{"formula": "CsCdSb", "sg": "No. 194", "xc": "PET-OMAD-S+D3(BJ) (machine-learned potential)", "lowest optical phonon frequency at Γ (imaginary shown as negative) [cm⁻¹]": 36.58}
{"formula": "GaAl2Sb3", "sg": "No. 156", "case": "at 4 GPa", "xc": "r²SCAN", "volume strain ε_V [%]": -6.102}